Calculated properties

GGA-PBEsol run on CuAg2PSe4 (I-4) finished: calculated E_LUMO − E_HOMO = 0.173 eV
HSE run on Pd2AsTe (P21/c), germanium atom occupying an arsenic lattice site, 1 in 8 (remark: doubtful: it includes the strain energy of another functional's geometry) finished: substitution energy = -0.30 eV
HSE run on SnSi13 (Imm2), boron atom occupying a silicon lattice site (site 1 of 7), 1 in 26 finished: calculated maximum gap around the Fermi energy = 0.474 eV, calculated E_LUMO − E_HOMO = 0.000 eV
r²SCAN run on Ni5Pd4 (I4/mmm), neutral palladium vacancy, 27-atom cell, Ni-rich (remark: doubtful: it includes the strain energy of another functional's geometry) finished: formation enthalpy = 1.23 eV
SOGGA run on YCoAl2 (Cmcm), (001) surface, 3.5 Å film (remark: doubtful) finished: mean density of states in a window of roughly ±0.2 eV centred on E_F = 1.029 states/eV per atom
Stillinger-Weber (force field) run on CdSe (cadmium selenide) (P42/mnm) finished: Voigt–Reuss–Hill shear modulus = 23.69 GPa, Hill-averaged Young's modulus = 61.57 GPa, elastic constant C11 = 71.10 GPa, elastic constant C12 = 41.35 GPa, elastic constant C13 = 34.38 GPa, elastic constant C33 = 100.7 GPa; vs measured: CdSe (P63mc): shear modulus = 15.3 GPa, Young's modulus = 50 GPa
HSE run on Pt4HfS2Se8, 2D sheet finished: electron affinity χ = 4.33 eV
MVS run on MnTiSc2Si2 (P-4m2), chromium atom occupying a manganese lattice site, 1 in 4 (remark: doubtful) finished: mean density of states in a window of roughly ±0.4 eV centred on E_F = 0.632 states/eV per atom, spin polarization near the Fermi level = -14.24 %, total spin moment m_s of the cell = 6.229 Bohr magnetons, maximum local spin moment = 3.249 Bohr magnetons
r²SCAN run on CuZr2P (Amm2), neutral phosphorus vacancy, 28-atom cell finished: largest host-atom relaxation distance = 0.092 angstrom
HSE run on WUC2 (Pnma), (010) surface, 8.0 Å film finished: WF = 3.29 eV
rVV10 run on HgGeTe (P3m1) finished: bulk elastic modulus = 22 GPa
GGA-PBEsol run on ZnTlLiSe2 (C2/m) finished: bulk elastic modulus = 27 GPa
HSE run on CuCoC8N12 (Cmmm) (remark: not the ground state; doubtful: it includes the strain energy of another functional's geometry) finished: ΔE_mix vs. P42/mnm CuC4N6 and P42/mnm CoC4N6 = 83.05 meV/atom
r2SCAN+D3(BJ) run on Cd4Mg2SeTe5 (Pmm2), neutral cadmium vacancy (site 3 of 4), 24-atom cell, from the pure elements (remark: doubtful: it includes the strain energy of another functional's geometry) finished: formation enthalpy = 3.49 eV
r²SCAN run on ordered GaP0.2As0.8 (I-4m2), (100) surface, 6.0 Å film finished: VBM depth below vacuum = 5.30 eV
MACE-MPA-0 (machine-learned potential) run on Tl2PtCl5Br (I4mm), (100) surface, 13.8 Å film finished: surface energy γ = 0.07 J m⁻²
r2SCAN+D3(BJ) run on ordered Sn0.5Si0.5C (R3m), aluminum atom occupying a tin lattice site, 1 in 7 finished: mean density of states in a window of roughly ±0.4 eV centred on E_F = 0.104 states/eV per atom
r²SCAN run on IrMoTiZr (F-43m), neutral antisite titanium on the iridium sublattice, 32-atom cell finished: mean density of states in a window of roughly ±0.4 eV centred on E_F = 0.642 states/eV per atom
DFT-LDA run on Mg2BaGe2 (I4/mmm), (100) surface, 9.2 Å film finished: WF = 2.75 eV
r²SCAN run on InPdPtZr (F-43m), (110) surface, 9.3 Å film finished: surface energy γ = 1.39 J m⁻²
GGA-PBEsol run on AlB2-type zirconium diboride (P6/mmm), silver atom occupying a zirconium lattice site, 1 in 8 finished: mean density of states in a window of roughly ±0.4 eV centred on E_F = 0.163 states/eV per atom
r2SCAN+SOC run on CoTiSi (P-62m) (remark: doubtful: the average over energy may be far from the value at the Fermi level itself, and can even change the other way) finished: mean density of states in a window of roughly ±0.4 eV centred on E_F = 0.626 states/eV per atom
r2SCAN+rVV10 run on Li4SrBi2 (R-3m), (11-20) surface, 7.2 Å film finished: electron affinity χ = 3.40 eV
GGA-PBEsol run on MoRaF6 (R-3m), oxygen atom occupying a fluorine lattice site, 1 in 18 finished: total spin moment m_s of the cell = 5 Bohr magnetons, maximum local spin moment = 1.210 Bohr magnetons